DFT results

1. MnCo2Ge (Fm-3m), Cu substituting for Mn, 1 in 8: r2SCAN (remark: doubtful: the average over energy may be far from the value at the Fermi level itself, and can even change the other way) spin polarisation in the vicinity of the Fermi level 24.44 %
2. tetragonal Al4Ag5 (I4/mmm): PET-OMat-S (machine-learned potential) ΔEf -0.05 eV/atom
3. Rh2Pt (P-3m1), neutral Pt vacancy, 27-atom cell, Pt-rich: HSE06 (remark: doubtful: it includes the strain energy of another functional's geometry) defect formation enthalpy ΔHf 1.44 eV
4. Sc2NiAl (P4/mmm), (110) surface, 9.1 Å film: LDA work function φ 3.88 eV
5. orthorhombic manganese ditelluride (Cmcm): rVV10 a-axis lattice constant 3.905 Å, lattice parameter b 6.555 Å, lattice parameter c 12.50 Å
6. tetragonal PtRh2MgB (P4/mmm), phosphorus substituting for boron (P_B), substitution level 1/8: HSE06 ΔE_sub 0.22 eV
7. Nb5Te4 (I4/m), Ir substituting for Nb (7-fold site), 1 in 15: r2SCAN a-axis lattice constant 10.38 Å, lattice parameter c 3.741 Å, average distance from the impurity site to the 7 nearest atoms 2.760 Å, volumetric strain based on volume per atom 0.808 %
8. NiZnGeO4 (Cmcm), F substituting for O (2-fold site), 1 in 16: r2SCAN (remark: not the ground state) a-axis lattice constant 5.678 Å, lattice parameter b 8.775 Å, lattice parameter c 6.176 Å, mean distance between the dopant and the closest atom 1.871 Å, volumetric strain based on volume per atom 2.290 %